{"formula": "LiGdTe2", "sg": "R-3m, rhombohedral", "xc": "r2SCAN+rVV10", "size of the spin moment per gadolinium atom with spin-orbit interaction included [μB]": 7.00}
{"formula": "Rb3PuO4", "sg": "P2/c", "xc": "r²SCAN", "size of the spin moment per plutonium atom with spin-orbit interaction included [μB]": 2.55}